{"formula": "bare (0001)-oriented cobalt surface", "case": "surface Co atom (bonded to 9 Co, and to C of the adsorbate; 0.1 Å above the adsorbate-free surface's top heavy atom; one of 3 alike) beside reacted AlHMe2 (split into CH3Al (on Co), H (on Co) and CH3 (on Co)), at a coverage of 1.19/nm²", "xc": "r²SCAN ΔSCF on r²SCAN+rVV10 geometries", "remark": "its lab check passed, but had no case like this; its calibration, in a metal, may not carry over; other products may be lower; about the mean of a spin-split line", "core-level Co 2p3/2 binding energy (from the Fermi level, calibrated to one measured line) [eV]": 778.40}